DFT results

Q: What does LAK on r²SCAN geometries give for an O atom (bonded to 1 In, 2 Ga and 1 Zn; 3.40 Å from the defect) at an O vacancy (charge +2; the missing O was bonded to 2 In, 1 Ga and 1 Zn; nearest metals Ga at 2.2 Å, In at 2.3 Å, In at 2.6 Å, Zn at 3.7 Å and Zn at 3.7 Å) in low-density a-InGaZnO4 (ρ = 5.53 g/cm³) (remark: such values missed their lab check; a learned potential made the glass; includes a lasting rearrangement of the glass)?
A: The ¹⁷O C_Q is -3.71 MHz.